DFT results

When the (010) surface of Ga3Mg2Ni (#63) (t_film = 12.7 Å) is calculated with DFT-LDA, the density of states within about 0.2 eV of the Fermi level is 0.434 states/eV per atom.
We ran HISS on a neutral Au-on-Zr antisite (Au_Zr) in AuNiRhZn3Zr3 (#143) (27-site supercell) and found that its density of states within about 0.4 eV of the Fermi level is 0.478 states/eV per atom.
When the (100) surface of SiTi8 (#139) (t_film = 4.3 Å) is calculated with GGA-PBEsol, the density of states within about 0.2 eV of the Fermi level is 1.419 states/eV per atom.
When AgBaS2ScSe (#63) is calculated with HSE06 hybrid DFT, the volume is 24.0 Å³/atom.
We ran GGA-PBEsol on the (010) surface of Ga2La3Rh4 (#12) (t_film = 6.3 Å) and found that its calculated band gap is 0.00 eV.
We ran GGA-PBEsol on CdCe2Pd2 (#127) and found that its net magnetic moment is 0.23 μB/atom.
We ran r2SCAN+D3(BJ)-ATM on the (101) surface of GaMg4Sn (#123) (t_film = 7.6 Å) and found that its density of states within about 0.2 eV of the Fermi level is 0.527 states/eV per atom.
We ran rVV10 on a neutral interstitial F atom (F_i) in Cl17PW6 (#44) (24-site supercell) and found that its net spin moment of the cell is 1 μB.
When the (110) surface of AgCuLaY (#99) (t_film = 10.0 Å) is calculated with GGA-PBEsol, the work function is 3.01 eV.
When a neutral missing Mg atom (V_Mg) in BaBi2Mg2 (#139) (pure-element reservoirs, 45-atom supercell) is calculated with PBEsol+D3(BJ) (remark: doubtful: it includes the strain energy of another functional's geometry), the formation energy is 1.59 eV.
We ran MACE-MPA-0 (machine-learned potential) on Ga2GeSn5Ti4 (#8) and found that its transverse speed of sound in a polycrystal is 2.844 km/s and its elastic Debye temperature is 352.9 K.
When Co substituting for Au (Co_Au) (site 2 of 2) in AuO3Sc (#65) (1 out of 6) is calculated with r2SCAN meta-GGA, the calculated widest gap near the Fermi level is 0.543 eV and the calculated gap between filled and empty levels is 0.543 eV.
We ran r2SCAN meta-GGA on Hf substituting for Bi in La2BiO2 (I4/mmm) (11.1% Hf) and found that its density of states within about 0.4 eV of the Fermi level is 0.236 states/eV per atom.
We ran r2SCAN meta-GGA on F4Ge3SiSr4 (#6) (remark: doubtful) and found that its mean electron effective mass is 0.11 m_e.
We ran r2SCAN meta-GGA on Mg substituting for Mn (Mg_Mn) in theta-MnN (1 out of 16) and found that its density of states within about 0.4 eV of the Fermi level is 0.284 states/eV per atom, its spin polarisation near the Fermi level is 4.36 %, its net spin moment of the cell is 4.434 μB and its largest spin moment on one atom is 3.466 μB.
We ran BEEF-vdW on the (100) surface of MoNi2Pt (#119) (t_film = 5.4 Å) and found that its density of states within about 0.2 eV of the Fermi level is 1.202 states/eV per atom.
When a neutral missing I atom (V_I) (next to 6 Cs) in Cs3I5Mn (#140) (pure-element reservoirs, 36-atom supercell) is calculated with r2SCAN meta-GGA, the formation energy is 3.36 eV.
We ran HSE06 hybrid DFT on Mg3Se2Te (Cc) and found that its mean electron effective mass is 0.20 m_e.
When an isolated sheet of GeRhTe3 is calculated with EV93, the electron affinity is 3.84 eV.
We ran r2SCAN meta-GGA on Au2S4SnSr (#23) (remark: doubtful: two programs disagree under PBEsol) and found that its lattice constant c is 8.259 Å, its mean distance to the nearest neighbour is 2.424 Å and its mean distance from Au to its 2 nearest neighbours is 2.318 Å.
We ran HSE06 hybrid DFT on P substituting for S (P_S) (site 3 of 3) in MoS3Te5W3 (#1) (1 out of 6) and found that its calculated gap between filled and empty levels is 0.000 eV.
When IrO2 (#136) is calculated with MACE-MPA-0 (machine-learned potential), the shear modulus (Hill average) is 81.32 GPa, the Young's modulus (Hill average) is 220.6 GPa, the elastic constant C11 is 288.2 GPa, the elastic constant C12 is 250.6 GPa, the elastic constant C13 is 193.0 GPa and the elastic constant C33 is 480.1 GPa.
We ran CHGNet 0.3.0 (machine-learned potential) on BiNi2O8Sb (#44) and found that its volume is 11.7 Å³/atom.
We ran r2SCAN meta-GGA on the (010) surface of BrNaO2 (#14) (t_film = 11.3 Å) and found that its surface energy is 0.20 J/m2.